First-principles data

When the reaction CH3CN* → CH2CN* + H* on Si-terminated CoSi2(111) is calculated with harmonic transition-state theory on rev-vdW-DF2 (remark: this method missed its lab check on barriers), the log10 of the forward rate constant in s⁻¹ (200 °C) is -1.2, the log10 of the forward rate constant in s⁻¹ (300 °C) is 1.2, the log10 of the forward rate constant in s⁻¹ (400 °C) is 3.0, the log10 of the backward rate constant in s⁻¹ (300 °C, per site at unit coverages) is 5.2 and the log10 of the reaction probability per collision from the gas (300 °C) is -5.5.